DFT (r2SCAN) predicts that a neutral Mn-site vacancy in MnRh<sub>3</sub>Ga<sub>4</sub> [No. 139] has a change of the net moment by a vacancy of 3.35 μB.

HSEsol predicts that CaAl<sub>2</sub>C<sub>2</sub> [No. 164] has a volume of 12.7 Å³/atom.

r2SCAN+rVV10 gives Li2Ti5B12 [R-3m] a formation energy of -0.94 eV/atom.

DFT (r2SCAN) gives Nb<sub>2</sub>Fe<sub>2</sub>CoSi(130) [No. 63] a work function of 4.26 eV.

hybrid DFT (HSE06) gives CdSiAs2 [Pna21] a theoretical band gap of 1.56 eV. In experiments on CdSiAs2 (I-42d), the band gap is 1.6 eV.

r2SCAN+rVV10 gives MgZnBe<sub>2</sub>Se<sub>4</sub> [No. 82] a density of 4.32 g/cm³, an energy above competing phases of 37 meV/atom and a cohesive energy of 3.77 eV/atom.

hybrid DFT (HSE06) predicts that Re2GaAlSi2 [Pmma] has a theoretical least direct gap of 1.45 eV and a theoretical band gap with spin-orbit coupling of 0.79 eV.

DFT (r2SCAN) gives the (0001) surface of SrLaCu4 [P6/mmm] a surface energy of 0.84 J/m2.

hybrid DFT (HSE06) gives La<sub>4</sub>RuW<sub>5</sub>O<sub>24</sub> [No. 1] a volume of 15.2 Å³/atom.

DFT (r2SCAN) predicts that CaSc<sub>2</sub>O<sub>4</sub> [No. 62] has a bulk modulus of 158 GPa.

hybrid DFT (HSE06) predicts that Cu<sub>2</sub>MgIn<sub>2</sub>S<sub>5</sub> [No. 8] has a volume of 21.8 Å³/atom.

DFT (r2SCAN) predicts that the (114) surface of KIn4 [I4/mmm] (remark: perhaps lowered by a distortion) has a surface energy of 0.51 J/m2.

r2SCAN+rVV10 predicts that Be<sub>3</sub>SiPS<sub>2</sub>Cl<sub>3</sub> [No. 42] has a shear modulus of 33 GPa and a Young's modulus of 79 GPa.

DFT (r2SCAN) predicts that the (010) surface of ScNiAl2 [Cmcm] (no spin) has a work function of 3.20 eV.

r2SCAN+rVV10 predicts that Rb2MgSe2 [Ibam] has a formation energy of -1.46 eV/atom.

DFT (r2SCAN) gives the (101) surface of NbCuAlSi [Pmmm] a work function of 4.32 eV.

the study of doping limits (r2SCAN+rVV10, against HSE06's band edges) predicts that Cd<sub>4</sub>Te<sub>2</sub>SeS [No. 160] has a p-type doping limit above the valence-band top of -0.45 eV and a n-type doping limit below the conduction-band bottom of -0.66 eV.

an optimally tuned hybrid (PBE-based, with a spin-orbit correction) gives BaAg<sub>2</sub>SiSe<sub>4</sub> [No. 23] a theoretical excess of the least direct gap over the band gap, by the optimally tuned hybrid of 0.19 eV.

DFT (r2SCAN) gives YHfAu<sub>6</sub> [No. 99] a volume of 19.1 Å³/atom.

DFT (r2SCAN) gives Zr<sub>4</sub>N<sub>2</sub>H(001) [No. 12] a surface energy of 1.57 J/m2.

DFT (r2SCAN) predicts that AcNiC<sub>2</sub>(111) [No. 38] (treated as non-magnetic) has a surface energy of 1.02 J/m2.

DFT (r2SCAN) predicts that Ba<sub>2</sub>SrO<sub>3</sub>(100) [No. 62] has a semilocal ionisation energy of 3.47 eV and a semilocal electron affinity of 0.79 eV.

r2SCAN+rVV10 gives the (11-20) surface of CsTaWN4 [P63] a surface energy of 1.47 J/m2.

DFT (r2SCAN) gives MgSiN<sub>2</sub> [No. 26] a formation energy of -1.30 eV/atom.